CuInSn (R-3m) was studied in PET-MAD-S 1.6 (machine-learned potential), where its elastic stiffness coefficient c44 equals 24.16 GPa, its ν_VRH equals 0.353, its longitudinal sound speed in the polycrystalline material equals 3.434 km/s, its polycrystalline shear wave velocity equals 1.639 km/s and its Debye temperature from elastic constants equals 197.3 K.

Within MACE-MPA-0 (machine-learned potential), Ba2Pd (I4/mmm) is found to have an elastic stiffness coefficient c44 of 4.73 GPa, a ν_VRH of 0.289, a longitudinal sound speed in the polycrystalline material of 2.298 km/s, a polycrystalline shear wave velocity of 1.252 km/s and a Debye temperature from elastic constants of 120.1 K.

Within MACE-MPA-0 (machine-learned potential), the barium cadmium selenide BaCdSe2 (P6_3/mmc) is found to have an elastic stiffness coefficient c44 of 13.08 GPa, a ν_VRH of 0.397, a longitudinal sound speed in the polycrystalline material of 3.155 km/s, a polycrystalline shear wave velocity of 1.304 km/s and a Debye temperature from elastic constants of 141.8 K.

Within PET-OMat-S (machine-learned potential), the sodium strontium phosphide NaSrP (P4/nmm) is found to have an elastic stiffness coefficient c44 of 5.21 GPa, a ν_VRH of 0.290, a longitudinal sound speed in the polycrystalline material of 4.055 km/s, a polycrystalline shear wave velocity of 2.204 km/s and a Debye temperature from elastic constants of 227.6 K.

the Zr-Pt-Pd-In compound ZrPtPdIn (F-43m) was studied in HSE03, where its elastic stiffness coefficient c44 equals 64.19 GPa and its ν_VRH equals 0.393.

the Ti-Mo-Al compound Ti2MoAl5 (I4/mmm) was studied in PET-OMAD-S (machine-learned potential), where its elastic stiffness coefficient c44 equals 108.4 GPa and its ν_VRH equals 0.362.

Within PET-MAD-S 1.6 (machine-learned potential), Ge5S3Se2 (R-3m) is found to have an elastic stiffness coefficient c44 of 54.95 GPa, a ν_VRH of 0.241, a longitudinal sound speed in the polycrystalline material of 4.617 km/s, a polycrystalline shear wave velocity of 2.697 km/s and a Debye temperature from elastic constants of 323.4 K.

Within SevenNet-0 (machine-learned potential), Ba2Zn2O2SeTe (P3m1) is found to have an elastic stiffness coefficient c44 of 19.86 GPa, a ν_VRH of 0.329, a longitudinal sound speed in the polycrystalline material of 3.702 km/s, a polycrystalline shear wave velocity of 1.868 km/s and a Debye temperature from elastic constants of 212.6 K.

Within PET-MAD-S 1.6 (machine-learned potential), the lanthanum gold arsenide LaAuAs (P6_3/mmc) is found to have an elastic stiffness coefficient c44 of 31.70 GPa, a ν_VRH of 0.338, a longitudinal sound speed in the polycrystalline material of 3.312 km/s, a polycrystalline shear wave velocity of 1.637 km/s and a Debye temperature from elastic constants of 190.1 K.

the Sr-Ba-Cd compound Sr2BaCd (P4mm) was studied in SevenNet-0 (machine-learned potential), where its elastic stiffness coefficient c44 equals 5.94 GPa, its ν_VRH equals 0.317, its longitudinal sound speed in the polycrystalline material equals 2.441 km/s, its polycrystalline shear wave velocity equals 1.264 km/s and its Debye temperature from elastic constants equals 117.2 K.

Within PET-MAD-S 1.6 (machine-learned potential), Cd4STe3 (I-42m) is found to have an elastic stiffness coefficient c44 of 19.82 GPa, a highest zone-center phonon frequency of the computed cell of 242.1 cm⁻¹, a ν_VRH of 0.353, a longitudinal sound speed in the polycrystalline material of 3.301 km/s, a polycrystalline shear wave velocity of 1.575 km/s and a Debye temperature from elastic constants of 165.2 K.

Cd3HgSe2Te2 (P3m1) was studied in rev-vdW-DF2, where its elastic stiffness coefficient c44 equals 9.42 GPa, its ν_VRH equals 0.370, its longitudinal sound speed in the polycrystalline material equals 3.040 km/s, its polycrystalline shear wave velocity equals 1.381 km/s and its Debye temperature from elastic constants equals 144.2 K.

YAuZnIn (F-43m) was studied in PBEsol, where its elastic stiffness coefficient c44 equals 41.34 GPa, its ħω_p (directional average) equals 6.058 eV, its direction-averaged ρλ equals 13.03 10⁻¹⁶ Ω m², its ν_VRH equals 0.358, its longitudinal sound speed in the polycrystalline material equals 3.628 km/s and its polycrystalline shear wave velocity equals 1.705 km/s.

Ag2CuSbS4 (I-42m) was studied in PET-OMat-S (machine-learned potential), where its elastic stiffness coefficient c44 equals 24.91 GPa, its ν_VRH equals 0.359, its longitudinal sound speed in the polycrystalline material equals 4.064 km/s, its polycrystalline shear wave velocity equals 1.905 km/s and its Debye temperature from elastic constants equals 224.9 K.

the Mg-Ir-Cu-Sn compound Mg4IrCuSn2 (P-6m2) was studied in PET-OMAD-S (machine-learned potential), where its elastic stiffness coefficient c44 equals 29.63 GPa, its ν_VRH equals 0.331, its longitudinal sound speed in the polycrystalline material equals 4.230 km/s, its polycrystalline shear wave velocity equals 2.126 km/s and its Debye temperature from elastic constants equals 265.8 K.

the Fe-Pb-Sn compound Fe3PbSn2 (P6/mmm) was studied in HSE06 (remark: not the ground state; doubtful), where its elastic stiffness coefficient c44 equals 30.44 GPa, its ν_VRH equals 0.254, its longitudinal sound speed in the polycrystalline material equals 3.899 km/s, its polycrystalline shear wave velocity equals 2.240 km/s and its Debye temperature from elastic constants equals 273.4 K.